| Compound | Space group | Case | Functional | Result |
|---|---|---|---|---|
| Al2Co3Si2 | Cmmm | - | r2SCAN | magnetic moment 0.07 μ_B/atom |
| K2Sc2SnS6 | P-31m | - | PBE | magnetic moment 0.00 μ_B/atom |
| OsFe2O6 | P-31m | - | r2SCAN | magnetic moment 0.89 μ_B/atom |
| NaLi2VO4 | Pmn21 | - | r2SCAN | volume 11.6 A^3/atom |
| Na5TlSe4 | I222 | - | r2SCAN+rVV10 | volume 27.4 A^3/atom |
| Ba2MgReO6 | Fm-3m | - | PBE | ΔEf -2.46 eV/atom |
| NiTaGe | Pnma | - | r2SCAN | D_calc 12.37 g/cm³; ΔE vs. competing phases -77 meV per atom; E_coh per atom 5.95 eV/atom; density of states at the Fermi level 0.45 per eV per atom |
| NiMg3O4 | Pm-3m | - | r2SCAN+U+rVV10 | volume 9.2 A^3/atom |
| P4S4N2H6 | P1 | gap: HSE06, wavelength: 589, thickness: 500 | an independent-particle absorption spectrum (r2SCAN+D4, shifted to HSE06's gap) | V-number 16.5 |
| CoFe3B4 | Pmm2 | - | r2SCAN | magnetic moment 0.32 μ_B/atom |
| SiNH | Iba2 | - | r2SCAN | D_calc 1.85 g/cm³; ΔE vs. competing phases 10 meV per atom; E_coh per atom 4.67 eV/atom |
| Bi2PdNaCs | Cmcm | - | HSE06 | theoretical bandgap energy 0.69 eV |
| Zr4Os5Al | P4/mmm | - | PBE | magnetic moment 0.00 μ_B/atom |
| InFeSr2O5 | Ima2 | - | r2SCAN | theoretical bandgap energy 0.93 eV |
| KBa2GdSe4 | I4/mmm | - | r2SCAN+rVV10 | D_calc 5.00 g/cm³; ΔE vs. competing phases 97 meV per atom; E_coh per atom 4.67 eV/atom |
| VSrLiF6 | P-31c | - | r2SCAN+U | D_calc 3.52 g/cm³; ΔE vs. competing phases 10 meV per atom |
| ZnSrO2 | Pnma | - | r2SCAN+rVV10 | bulk modulus 106 GPa |
| LaAu2 | P6/mmm | - | the RPA on formation and cohesion (on PBEsol's orbitals) | formation energy E_f at the RPA level -0.76 eV/atom |
| Eu3B2O6 | R-3 | - | r2SCAN | ΔEf -2.98 eV/atom |
| GaCoY | Pnma | NM calculation | r2SCAN | D_calc 6.93 g/cm³; E_coh per atom 4.27 eV/atom; density of states at the Fermi level 0.813 per eV per atom |
| Li2NaAs | Pnma | - | r2SCAN+rVV10 | ΔEf -0.71 eV/atom |
| PdAgF3 | I4/mcm | - | r2SCAN | highest magnetic moment on any atom 1.26 μ_B; saturation magnetization 0.00 T; E(lowest non-FM order) − E(FM) -258 meV per magnetic atom |
| SnCs2As2S6 | P-3m1 | - | r2SCAN+rVV10 | volume 28.2 A^3/atom |
| Pa2Pb3O8 | I4/mmm | gap: HSE06, wavelength: 589, thickness: 500 | PBE with spin-orbit coupling, by independent particles and with the shift to HSE06's gap | high-frequency dielectric constant in the independent-particle approximation with spin-orbit coupling 6.11 |